According to r2SCAN, AgAsO3 in C2/c has a B_0 of 49 GPa.